First-principles data

With DFT (r2SCAN), we obtain for Zr6IrP2 [P-62m] (remark: metallic, and in good metals electrons carry most of the heat) a bulk/shear modulus ratio of 2.12, a longitudinal sound velocity of 5.46 km s⁻¹, a speed of sound (transverse waves) of 2.94 km s⁻¹, a Debye sound velocity vD of 3.28 km s⁻¹, a Debye characteristic temperature of 365 K and a glass limit of κ_lat of 0.88 W/(m K).
Calculations on CuLaPtY [Amm2, #38] with DFT (r2SCAN) yield a 5d-projected electron count per La site in the occupied bands of 2.3, an EF-referenced center of mass of the occupied La 5d partial DOS of -2.32 eV, a 4f-projected electron count per La site in the occupied bands of 0.2, an EF-referenced center of mass of the occupied La 4f partial DOS of -2.10 eV, a 4d-projected electron count per Y site in the occupied bands of 1.9 and an EF-referenced center of mass of the occupied Y 4d partial DOS of -2.19 eV.